Compound; Symmetry; System; Theory; Remark; Nearest-neighbor distance of Ca at the dislocation core, charge state +2 [Å]; net atomic charge of Ca at the dislocation core from Löwdin population analysis, charge state +2 [e]; Separation between the most favourable binding site and the centre of the dislocation core in charge state +2 [Å]; Voronoi excess volume, before segregation, of its most favourable core site at charge +2 [%]
Si; Fd-3m, no. 227; Ca interstitial at the Lomer dislocation, Burgers vector 1/2⟨110⟩, line along ⟨110⟩, glide plane (001), core structure: 5/7 ring, one defect per 15.4 Å of line; DFT (r2SCAN); the crystal between the cell's cores is strongly sheared; 2.87; 1.76; 0.3; 5.0